* GaSrSiH (No. 156), (112̄0) face, film 4.2 angstroms in thickness: r²SCAN (remark: doubtful) minimum nearest-neighbour distance 1.646 Å
* ZrHfO₄ (No. 7): PBE minimum nearest-neighbour distance 2.041 Å
* B₂NAs (No. 12): PBE minimum nearest-neighbour distance 1.445 Å
* TiHfO₄ (No. 11): PBE minimum nearest-neighbour distance 1.748 Å
* Ga₅As₃Sb₂ (No. 5): PBE minimum nearest-neighbour distance 2.497 Å
* NbTa₅C₆ (No. 12): PBEsol minimum nearest-neighbour distance 2.207 Å
* TaFeO₄ (No. 14): r²SCAN (remark: not the ground state) minimum nearest-neighbour distance 1.961 Å
* GeSiO4 (Cc): PBE minimum nearest-neighbour distance 1.625 Å
* Ni₂GeSi (No. 11): PBEsol minimum nearest-neighbour distance 2.262 Å
* WGeSi (No. 12): PBEsol minimum nearest-neighbour distance 2.599 Å
* Al₄Ni₃ (No. 12): PBEsol minimum nearest-neighbour distance 2.376 Å
* AlBN₂ (No. 8): PBE minimum nearest-neighbour distance 1.502 Å
* OsRuAl4 (C2/m): PBEsol minimum nearest-neighbour distance 2.587 Å
* Mn₅CaS₆ (No. 12): PBE (remark: not the ground state) minimum nearest-neighbour distance 2.527 Å
* WP2 (C2/m): PBE minimum nearest-neighbour distance 2.205 Å
* TiZrO₄ (No. 12): PBEsol minimum nearest-neighbour distance 1.820 Å